{"compound": "gaseous GeH2F2", "system": "name: difluorogermane", "method": "binary-encounter-Bethe (BEB) theory on G0W0 levels//ωB97X-D3(BJ)", "remark": "not checked against measurements", "total electron-impact ionization cross section at 15 eV [Å²]": 0.118, "total electron-impact ionization cross section at 20 eV [Å²]": 1.14, "total electron-impact ionization cross section at 30 eV [Å²]": 3.08, "total electron-impact ionization cross section at 50 eV [Å²]": 4.96, "total electron-impact ionization cross section at 70 eV [Å²]": 5.63, "total electron-impact ionization cross section at 100 eV [Å²]": 5.83}